Task: estimate the HSE06 ΔSCF on r2SCAN+rVV10 geometries result for a surface Hf atom (bonded to H and 6 O; 1.6 Å below the adsorbate-free surface's top heavy atom; one of 2 alike) beside the adsorbed product of the step O-H* + SiH3(NSi2H6) → O-SiH3* + disilazane on hydroxylated monoclinic HfO2(-111), with 2.3 terminal OH and 2.3 bridging OH per nm² (coverage 0.76 per nm²) (remark: its lab check passed, but had no case like this; its calibration, in a metal, may not carry over; the product may have lower forms; less sure for a transition metal in a compound).
Answer: E_B(Hf 4f7/2) (adsorbate-free surface E_vac = 0, calibrated to one experimental line) 21.24 eV